With HSE06, we obtain for a La dopant on a B site (La_{B}) in c-BP (q = +1, S = 1/2, La displaced from the lattice site) (remark: rough, as its electronic state depends on the k-points) a minimum lanthanum–phosphorus separation within the combined coordination environment of La and its starting site of 2.54 Å, a La–P stretching force constant for the nearest P among the neighbors of La and of its initial site of 13.0 eV/Å², a La–P distance for the 2nd nearest P atom among the neighbors of La and of its initial site of 2.54 Å, a La–P bond-stretching force constant k (2nd closest P among the neighbours of La and of its original site) of 11.0 eV/Å², a distance r(La–P) to the 3rd nearest of the P atoms adjacent to La or to its site before relaxation of 2.58 Å and a La–P stretching force constant for the 3rd nearest P among the neighbors of La and of its initial site of 12.5 eV/Å².